Simulation summary

We ran r2SCAN+rVV10 on cerium-doped ZrO2 in the polar Pca2_1 phase, Ce on 6.25% of cation sites ((001) thin film under -2% epitaxial strain, equal biaxial, one Zr30Ce2O64 SQS supercell, single-domain, Cartesian 1 along the longest lattice vector of the polar cell, 3 along +P with fluorite as the zero of polarization) (remark: not checked against measurements) and found that its out-of-plane d33,f of a substrate-clamped film is -2.81 pm/V. We ran HSE06 ΔSCF on r2SCAN+rVV10 geometries on a C atom (in C4H10Al; bonded to 2 H, C and Al; one of 2 alike) of the adsorbed product of the step Si-H* + AlEt3 → Si-AlEt2* + C2H6 on dimerized Si(100) (2×1) with a monolayer of H, one on each dimer atom (at a coverage of 0.85/nm²) (remark: its lab check passed, but had no case like this; the product may have lower forms) and found that its C 1s core-electron binding energy (CEBE) from the adsorbate-free substrate's vacuum level on a scale anchored to one measured line is 288.36 eV. We ran TASK on r2SCAN geometries on the P-4m2 phase of Si3Ge with aluminum substituted for 2.08% of its silicon atoms (7.5×10²⁰ dopants per cm³) (ordered alloy, periodic array of neutral dopants, site beside 2 Si and 2 Ge, at the undoped r2SCAN lattice, site symmetry mm2, no spin-orbit coupling) (remark: the same calculation in HSE06 missed its lab check; another form is close in energy, and other methods may prefer it) and found that its optical effective mass of the valence-band holes is 0.322 m₀ and its unscreened plasma energy ħω_p is 1.80 eV. We ran rev-vdW-DF2 on adsorbed NH2 on the Si-terminated (112) surface of tetragonal MoSi2 (surface cell area 1.24 nm²) (remark: not checked against measurements) and found that its mean energy of formation per adsorbate from NH3(g) and H2(g) at 0.8 per nm² is -1.00 eV. We ran r2SCAN on HSE06 geometries on gallium replacing tin in rutile SnO2 (P4_2/mnm, #136) (charge 0, spin 1/2, about C2v symmetry, nucleus: Sn with 6 O at 2.05 to 2.09 Å, 4.75 Å from the atom with the most spin) and found that its net unpaired spin inside the atomic Voronoi polyhedron is -0.001 electrons. We ran r2SCAN+rVV10 on the reaction F* + HfCl4 → Cl* + HfFCl3 on amorphous Si3N4 with 4.3 × 10¹⁴ F/cm² and 4.3 × 10¹⁴ NH/cm² (1.16 nm² supercell) (remark: its edge-sharing tetrahedra may be unusually reactive; one patch of a glass that a learned potential made; the slab has a lower form) and found that its product-state length of the newly formed Cl–Si bond is 2.04 angstrom. We ran r2SCAN on HSE06 geometries on carbon replacing oxygen in o-HfO2 (Pca2_1, #29) (+3 charge state, spin-1/2, at the O site with 4 Hf neighbors at an average distance of 2.18 Å, near-C1 symmetry) (remark: the electron may be partly the host's own) and found that its total carbon spin population is 0.57 electrons, its total hafnium spin population is 0.16 electrons and its total oxygen spin population is 0.27 electrons. We ran r2SCAN-D4/SMD//B3LYP-D4 on the process SiH(NH2)3 + H2O → Si(OH)(NH2)3 + H2 in the aqueous phase (undissociated species, c = 1 mol/L, pure H2O as implicit solvent only) (remark: checked against only a few measurements) and found that its reaction free energy at 25 °C is -94.3 kJ/mol. When the polar dissociation of an isolated SnH2Cl2 molecule to SnH2Cl⁺ and Cl⁻ by electron impact is calculated with B2GP-PLYP-D3(BJ)//ωB97X-D3(BJ) (remark: not checked against measurements), the minimum energy thermochemically required for the reaction at 0 K is 8.16 eV. We ran rev-vdW-DF2 on F on Se's site in free-standing monolayer 1T-ZrSe2 and found that its most stable charge state for EF at midgap is 1 e. We ran B2GP-PLYP-D3(BJ)//ωB97X-D3(BJ) on gaseous InH2(NH3) (name: amminedihydridoindium) (remark: not checked against measurements) and found that its IE_v is 6.52 eV, its AIE is 5.56 eV, its vertical electron affinity is 0.25 eV, its electron affinity (adiabatic, anion in loosely held pieces) is 0.98 eV and its VDE of the anion (dissociated into weakly bound fragments) is 1.87 eV. We ran HSE06 (partly with r2SCAN force constants) + T-matrix and Boltzmann transport on molybdenum replacing carbon in 4H-SiC (polytype 4H, h site, charge q = +2, relaxed off-site into a configuration resembling Mo_i–V_C, free-carrier scattering omitted, directional average) (remark: the same calculation in r2SCAN missed its lab check on dopants that give free carriers; the defect's scattering is probably a little low; from a small supercell, whose images affect the defect strongly) and found that its lattice thermal conductivity at 300 K for a defect concentration of 1 × 10¹⁷ cm⁻³ is 468 W/mK, its kL (300 K, defect conc. 1e18 cm⁻³) is 439 W/mK, its κ_lat(300 K) at a defect concentration of 1×10¹⁹ cm⁻³ is 305 W/mK and its lattice thermal conductivity κL (300 K, 1e20 defects/cm³) is 127 W/mK. When the gas-phase reaction W(NtBu)2(NMe2)2 + H2O → W(NtBu)2(NMe2)(OH) + HNMe2 is calculated with PBE0-D3(BJ) (remark: not checked against measurements; the barrier from the reactants' complex may be much higher), the enthalpy of activation, ΔH‡, at T = 298 K for a single step, with separated reactants as the zero of enthalpy is 19.8 kJ/mol and the entropy of the transition state relative to the separated reactants at 298 K and 1 bar, single step is -173 J/(mol K). When the transition state of the gas-phase oxidative addition Mo(CH2CHCH2)Cp(CO) + HCl → MoH(CH2CHCH2)CpCl(CO) (singlet path) is calculated with ωB97X-D3(BJ), the absolute frequency of the imaginary mode is 517 cm⁻¹ and the sum of Hirshfeld charges on the atoms of the first reactant is -0.15 e. We ran r2SCAN+rVV10 on the reaction H* + H* → H2(g) (recombinative desorption) at neighbouring atoms of two dimers in one row (Si-H and Si-H) on Si(001)-(2×1):H with a single P atom directly beneath the reaction site (2.36 nm² surface cell) and found that its ZPE contribution to the activation energy is -0.15 eV and its zero-point vibrational contribution to the energy of reaction to the separated products is -0.16 eV. When SiH2(NMe2)2 adsorbed on bare Cu(111) (associative (non-dissociative) adsorption at 1.14 nm⁻²) is calculated with r2SCAN+rVV10, the d_min(Si_ads-Cu_surf) is 2.33 angstrom, the d_min(N_ads-Cu_surf) is 2.23 angstrom, the d_min(H_ads-Cu_surf) is 1.64 angstrom, the maximum change in Si–H bond length upon adsorption is 0.139 angstrom, the maximum change in Si–N bond length upon adsorption is 0.077 angstrom and the maximum change in C–N bond length upon adsorption is 0.024 angstrom. We ran r2SCAN on a pair made of silicon replacing hafnium and the oxygen self-interstitial in HfZrO4 (Pc, #7) (polar orthorhombic phase, alternating Hf/Zr (001) layers, charge state +2, O site coordinated by 2 Hf (2.13–2.25 Å) and 2 Zr (2.13–2.26 Å)) (remark: such values missed their lab check, which had only other elements) and found that its initial-state Hf 4f core-level binding energy shift relative to the pristine crystal for an atom 2.6 Å from the defect center is 0.00 eV, its initial-state ΔEB(Zr 3d), defective minus perfect crystal, for a single atom 2.7 Å from the defect centre (lower signed value of 2 site types there) is 0.19 eV, its initial-state ΔEB(Zr 3d) w.r.t. perfect crystal (one atom at r = 2.7 Å from defect center, higher-valued of 2 site types at this r) is 0.33 eV and its initial-state Zr 3d core-level binding energy shift relative to the pristine crystal for an atom 5.0 Å from the defect center is 0.48 eV. We ran r2SCAN ΔSCF on r2SCAN+rVV10 geometries on a C atom (in C4H12NSi; bonded to 3 H and C; one of 2 alike) of reacted SiH3(NEt2) (split into C4H12NSi (on Co and Si) and H (on Co and Si)) on uncovered (111) face of CoSi2 with a terminal silicon–cobalt–silicon trilayer (at a coverage of 0.91/nm²) (remark: not checked against measurements; other products may be lower) and found that its core-level C 1s binding-energy shift (relative to C bonded to 3 H and C in gaseous SiH3(NEt2), after adding the adsorbate-free surface's work function) is -0.53 eV, its initial-state part of the C 1s shift (relative to C bonded to 3 H and C in gaseous SiH3(NEt2), after adding the adsorbate-free surface's work function) is 1.26 eV and its final-state (screening) part of the C 1s shift (relative to C bonded to 3 H and C in gaseous SiH3(NEt2), after adding the adsorbate-free surface's work function) is -1.79 eV. We ran transition-state theory on rev-vdW-DF2//r2SCAN+rVV10 on the reaction O-H* + HfCl4 → O-HfCl3* + HCl (first ligand exchange) on α-cristobalite SiO2(101) with 2.4 OSiMe3 and 2.4 OH per nm² (1.63 nm² cell) (remark: r2SCAN+rVV10 missed its lab check on barriers; the products lie above the transition state) and found that its log10 k_ads→TS (k in s⁻¹) at 300 °C is 8.4 and its log10 k_ads→TS (k in s⁻¹) at 400 °C is 9.0. We ran PBEsol on O atoms randomly occupying interstitial sites in Mo (Im-3m, #229) (12.0 defects per 100 lattice sites) and found that its d_min(O–O) is 2.37 angstrom, its shortest O–Mo distance is 1.94 angstrom and its d_min(Mo–Mo) is 2.35 angstrom. We ran r2SCAN on an O atom (bonded to 2 In and 1 Ga; 3.73 Å from the defect) at interstitial H (charge -1; as a hydroxyl; nearest metals In at 2.4 Å, In at 2.5 Å, In at 2.6 Å, In at 2.9 Å and In at 3.1 Å) in amorphous InGaZnO_x (In/Ga/Zn molar ratio 10/1/1) (remark: such values missed their lab check; a learned potential made the glass; it may ionize in a larger cell; metals trap two of the electrons, and in HSE06 such forms are almost never as stable as charge +1) and found that its ¹⁷O quadrupole coupling constant (C_Q) is 4.71 MHz and its quadrupolar asymmetry parameter ηQ is 0.28. When germanium replacing arsenic in monoclinic As2Se3 (P2_1/c, #14) (4e position, CN = 3 (Se), average neighbour distance 2.42 Å) is calculated with r2SCAN+rVV10 with HSE06 band edges (remark: this method missed its lab check), the maximum stable charge state is 1 e and the minimum stable charge state is -1 e. We ran RPBE on r2SCAN geometries on one impact of a neutral 4 eV Xe atom on adsorbate-free Pt(111) (incident axis tilted 45° from the surface normal, two top-layer Pt atoms 0.44 and 1.89 Å off axis, slab T = 0 K, at the time step of largest force on the projectile) (remark: not checked against measurements; one trajectory, not a mean) and found that its potential energy V (zero for the slab at rest with the projectile far away) is 2.24 eV. When Ti (P6_3/mmc, #194) (sheared along [-12-10] on (10-10), cell otherwise free to relax) is calculated with r2SCAN (remark: in r2SCAN the structure is unstable, or nearly so, even before it's strained; sensitive to the electronic smearing), the true stress in shear at 1.4% strain is 0.71 GPa, the true stress in shear at 3.5% strain is 1.76 GPa, the true stress in shear at 7% strain is 3.29 GPa, the true stress in shear at 8.8% strain is 3.89 GPa, the true stress in shear at 10.5% strain is 4.09 GPa and the true stress in shear at 11.4% strain is 4.00 GPa. We ran harmonic transition-state theory on RPBE//rev-vdW-DF2 on the reaction WOF4* + Si* → WOF3* + SiF* on Si-terminated tetragonal WSi2(112) (remark: the surface itself rearranges) and found that its log10 of the reverse rate constant in s⁻¹ at 300 °C, per site at unit coverages is -1.5. When H_i in a-In-Ga-Zn-O (In:Ga:Zn = 3:1:2) (simulation cell of 168 atoms, sample ID 6, Fermi level at the conduction band bottom, energies vs. ½H2) is calculated with DD-PBE0 (remark: a learned potential made the glass; not checked against measurements), the formation energy E^f[X^q] of the lowest-energy site, q = +1 is -0.76 eV and the ΔEf(q = -1) at the lowest-energy site, with q = -1 limited to the hydride is 0.61 eV. When the gas-phase ion-pair formation e⁻ + SnMe(NH2) → SnMe⁺ + NH2⁻ + e⁻ is calculated with PBE0-D3(BJ)//ωB97X-D3(BJ) (remark: not checked against measurements), the minimum energy thermochemically required for the reaction at 0 K is 9.39 eV. We ran r2SCAN with semicore states on an O atom (bonded to 1 In and 3 Zn at 1.89 to 2.21 Å) in amorphous In-Zn oxide (In:Zn = 1:3) (defect-free, quenched sample 2) (remark: such values missed their lab check; a learned potential made the glass) and found that its ¹⁷O quadrupole coupling constant (C_Q) is 3.38 MHz. We ran ωB97X-D3(BJ) on gaseous P(NH2)⁻ (doublet, anion of: amidophosphorus) and found that its harmonic normal-mode frequency no. 1 of 6 counted from the lowest is 402 cm⁻¹, its harmonic normal-mode frequency no. 2 of 6 counted from the lowest is 758 cm⁻¹, its harmonic normal-mode frequency no. 3 of 6 counted from the lowest is 925 cm⁻¹, its harmonic normal-mode frequency no. 4 of 6 counted from the lowest is 1583 cm⁻¹, its harmonic normal-mode frequency no. 5 of 6 counted from the lowest is 3547 cm⁻¹ and its harmonic normal-mode frequency no. 6 of 6 counted from the lowest is 3626 cm⁻¹. We ran r2SCAN+rVV10 on rock salt AlN with Zn on 16.7% of the cation sites and Ti on 16.7% of the cation sites (stress-free, one quasi-random Al32Zn8Ti8N48 cell) and found that its average effective coordination number of N is 5.8 and its average bond length of N is 2.053 angstrom. We ran scalar-relativistic CCSD(T) on an isolated pair of neutral N and Cs atoms (lowest electronic state found, relative to the separate atoms) (remark: not checked against measurements) and found that its interaction energy ΔE_int at 1.8 Å is 1.046 eV, its interaction energy ΔE_int at 2 Å is 0.250 eV and its interaction energy ΔE_int at 2.2 Å is -0.606 eV. We ran r2SCAN-D4//ωB97X-D3(BJ) on the homogeneous gas reaction in which PtCl2(CO) oxidatively adds CH3CH2I to afford Pt(C2H5)Cl2I(CO) (remark: the same calculation in ωB97M-V missed its lab check on activation energies; backside and radical paths weren't searched) and found that its activation enthalpy at 298 K relative to the separated reactants on the singlet surface is -5.9 kJ/mol.